Within DFT-PBE, the neutral Se_Sn defect (next to 3 S and 3 Se) in HfSn2S4Se2 [P3m1, no. 156] (36-atom supercell, elemental reference states) (remark: doubtful: it includes the strain energy of another functional's geometry) is found to have a formation enthalpy of 1.4 eV.
When SrB6 (Pm-3m) is measured, a = 4.19 Å (cubic hexaboride) and the density is 3.39 g/cm³. SrB6 [Pm-3m, no. 221] was studied in DFT (r2SCAN), where its lattice parameter along the a axis equals 4.191 Å, its volumetric mass density equals 3.441 g cm⁻³, its mean nearest-neighbor separation equals 1.901 Å and its shortest nearest-neighbor distance equals 1.703 Å.
a Ru3Co(001) slab [C2/m, no. 12] (9.1 Å thick) was studied in MACE-MPA-0 (machine-learned potential), where its surface energy γ equals 2.6 J/m².
A sheet of Nb2CS2 was studied in vdW-DF-cx, where its E_vac − E_F equals 5.6 eV.